{"formula": "etch reaction in which H3PO4 in water breaks the Zn-O bond of Zn(OH)(H2O)2-OGa(OH)2(H2O) (a cluster mimicking IGZO, ITO or another oxide of In, Ga, Zn or Sn)", "case": "3 additional explicit waters, etchant concentration 1 mol/L, via initial coordination of the entering group to the metal", "xc": "PBE0-D3(BJ)/SMD//B3LYP-D4", "remark": "this method missed its lab check; the change with temperature is unreliable; the metal has fewer neighbors than in many solids, so may react far more easily than its film; the metal may hold too few waters; ωB97M-V's barriers on metals are below measured ones; forms with a further bridge, which can be much lower, were left out", "log10 of the Eyring rate constant per bond (s⁻¹) at 80 °C and 1 M etchant": 10.1, "log10 of the Eyring rate constant per bond (s⁻¹) at 160 °C and 1 M etchant": 10.3}
{"formula": "tantalum carbide TaC", "sg": "Fm-3m", "case": "vacancy-mediated indium diffusion, occupying the C lattice site, associated with a missing C atom", "xc": "optB86b-vdW on r2SCAN geometries", "remark": "not checked against measurements; activation energies built on it missed their lab check", "migration energy for three-dimensional diffusion [eV]": 3.14, "E_saddle,max (solute hops) − E_min (solute–vacancy pair) [eV]": 2.96}
{"formula": "slab of GaN with SiO2-covered polar faces", "case": "Ga atom (bonded to 2 N at 1.87 to 1.91 Å, 1 O at 1.93 Å and 1 F at 2.08 Å; bonded to the added F; 0.7 Å into the GaN from the interface at the Ga face (0001) of GaN) at an N vacancy with added F (charge +2; 1.4 Å into the GaN from the interface at the Ga face (0001) of GaN) in a stack", "xc": "r2SCAN ΔSCF on HSE06 geometries", "remark": "atoms' shifts narrowly missed their lab check; one small model of the interface; a final state kept from drawing electrons into an empty level", "Ga 2p chemical shift relative to the same atom in the absence of the defect [eV]": 1.54}
{"formula": "yttrium aluminum nitride YAl3N4", "sg": "Cm", "case": "strontium at the yttrium position, atomically ordered alloy, each species in equilibrium with its pure elemental phase", "xc": "r2SCAN with HSE06 band edges", "remark": "not checked against measurements", "defect formation energy at mid-gap [eV]": 3.90, "favoured charge state with the Fermi energy at the middle of the band gap [e]": -1}
{"formula": "gas-phase oxidative addition Ir(hfac)(CO)2 + CH4 → IrH(hfac)(CH3)(CO)2", "case": "hfac: hexafluoroacetylacetonate", "xc": "PW6B95-D3(BJ)//ωB97X-D3(BJ)", "remark": "the same calculation in ωB97M-V missed its lab check on transition metals' reaction enthalpies", "enthalpy of reaction at 298 K [kJ/mol]": 61.1}
{"formula": "the reaction Ni(CH2CHCH2)(Cp)* → Ni(CH2CHCH2)* + (Cp)* on Ni/Si-terminated NiSi(111) precovered with 1.9 (Cp) per nm²", "case": "1.54 nm² cell", "xc": "harmonic transition-state theory on optB88-vdW//rev-vdW-DF2", "remark": "the same calculation in rev-vdW-DF2 missed its lab check on clean surfaces' barriers; a lower path may have been missed; may be too fast, as any rise to the separated fragments isn't counted", "log10 of the forward rate coefficient in s⁻¹ at 200 °C": 7.1, "log10 of the forward rate coefficient in s⁻¹ at 300 °C": 8.4, "log10 of the forward rate coefficient in s⁻¹ at 400 °C": 9.3, "log₁₀ of the reaction probability per gas-surface collision at 300 °C, without blocking by the layer": 0.0}
{"formula": "beta-Si3N4", "sg": "P6_3/m", "case": "silicon on the nitrogen site adjacent to hafnium at the silicon position, charge -2, spin 1/2, on the N site with 3 Si at a mean 1.74 Å, about C1 symmetry, nucleus: N with 3 Si at 1.70 to 1.83 Å, 2.73 Å from the atom with the most spin", "xc": "hybrid DFT (HSE06)", "isotropic part of the nitrogen-14 hyperfine tensor [MHz]": 2.57, "¹⁴N dipolar HFCC A_dip (A∥ = A_iso + 2A_dip) [MHz]": 1.42, "e²Qq/h (¹⁴N) [MHz]": -2.29, "ηQ": 0.30, "Voronoi spin population of the atom [electrons]": 0.027, "s-projected spin magnetization within the atom's PAW sphere [electrons]": 0.001}
{"formula": "bare (110) surface of rutile SnO2", "case": "etch step *Sn + *OH + HBr(g) → *Sn-Br + H2O(g) (HBr turning OH into H2O; once the site has reacted with 1 HBr), computational cell spanning 1.29 nm² in the surface plane", "xc": "HSE06-D3(BJ)//r2SCAN+rVV10", "remark": "not checked against measurements; sensitive to the slab's thickness", "ΔE (separated reactants → separated products) [eV]": 0.72, "net energy change from separated reactants to separated products at the best site located [eV]": -0.11, "ΔE_rxn from isolated reactants to adsorbed products (before desorption) [eV]": -1.34}
{"formula": "pristine monoclinic HfO2(-111)", "case": "surface Hf atom (bonded to 6 O, and to Cl of the adsorbate; 1.3 Å below the adsorbate-free surface's top heavy atom; one of 3 alike) beside reacted SOCl2 (split into ClOS (on Hf and O) and Cl (on Hf)), at a coverage of 0.76/nm²", "xc": "PBEsol ΔSCF on r2SCAN+rVV10 geometries", "remark": "its lab check passed, but had no case like this; other products may be lower; less sure for a transition metal in a compound", "XPS chemical shift of Hf 4f7/2 from the substrate component [eV]": 0.11}
{"formula": "non-crystalline In–Ga–Zn oxide with [In]:[Ga]:[Zn] = 2:1:1", "case": "H atom (neighbours Ga at 1.59 Å (which has 4 O), Zn at 2.00 Å (2 O); nearest O at 2.38 and 2.50 Å) at an O vacancy holding one H (charge -1; as H on metal; the missing O was bonded to 1 In, 1 Ga and 1 Zn; nearest metals Zn at 1.5 Å, Ga at 1.8 Å, In at 2.0 Å, Ga at 2.7 Å and Zn at 3.5 Å)", "xc": "LAK on r2SCAN geometries", "remark": "such values missed their lab check, which had only other elements; a learned potential made the glass; the structure isn't a minimum in HSE06; it may ionize in a larger cell; metals trap two of the electrons, and in HSE06 such forms are almost never as stable as charge +1", "NQCC C_Q for ²H [MHz]": 0.081, "asymmetry parameter η of the electric field gradient tensor": 0.02}
{"formula": "reaction Al(acac)I* → Al(acac)* + I* on Al-terminated NiAl(100)", "case": "acac: acetylacetonate", "xc": "RPBE//rev-vdW-DF2", "remark": "close to its periodic image, so may depend on the cell's size", "activation energy from the adsorbed reactant [eV]": 0.61}
{"formula": "amorphous ternary oxide containing indium and gallium in a mole ratio of 2 to 1", "case": "O atom (neighbours In at 2.03 Å (which has 4 O), In at 2.04 Å (4 O), In at 2.12 Å (6 O); 1.82 Å from the defect) at an O vacancy (charge +2; the missing O was bonded to 3 In and 1 Ga; nearest metals In at 2.3 Å, Ga at 2.4 Å, In at 2.5 Å, In at 3.2 Å and Ga at 3.5 Å)", "xc": "HSE06 on r2SCAN geometries", "remark": "such values missed their lab check; a learned potential made the glass", "NQCC C_Q for ¹⁷O [MHz]": 5.63, "asymmetry parameter η of the electric field gradient tensor": 0.29}
{"formula": "reaction Al(N(CH3)2)I2* → AlI2* + N(CH3)2* on Al/Cu-terminated η2-CuAl(001) (axes b < c < a)", "xc": "rev-vdW-DF2", "remark": "the saddle has no imaginary mode on a rigid slab", "r(Al···N) of the scissile bond in the transition structure [Å]": 3.80, "net atomic Bader charges summed over the adsorbate in the transition state [e]": -0.86, "ZPE correction to Ea,fwd [eV]": -0.08}
{"formula": "OOH adsorbed on Ru(0001) already carrying 2.9 PF3 adsorbates per square nanometre", "case": "1.02 nm² of surface per periodic cell", "xc": "optB88-vdW//rev-vdW-DF2", "remark": "the same calculation in rev-vdW-DF2 missed its lab check on clean surfaces; an adsorbed state may be short-lived; a bond is so stretched that an adsorbate may be little more than its pieces; includes a transfer of charge that depends on the cell, and is probably overstated", "E_ads − E_ads(clean surface), positive if weaker [eV]": -0.03}
{"formula": "grain-boundary C in bcc Ta, S3 (112)[1-10] symmetric tilt boundary", "case": "area per solute atom of 0.80 nm²", "xc": "DFT (r2SCAN)", "remark": "this method missed its lab check", "solute binding energy at the most stable site relative to an interstitial site in bulk Ta, negative if bound [eV]": -0.49}
{"formula": "the gas-phase ligand exchange TaH2I3 + SiH4 → TaH3I2 + SiH3I", "xc": "r2SCAN-D4//ωB97X-D3(BJ)", "remark": "not checked against measurements", "enthalpy of reaction at 298 K [kJ/mol]": 85.8}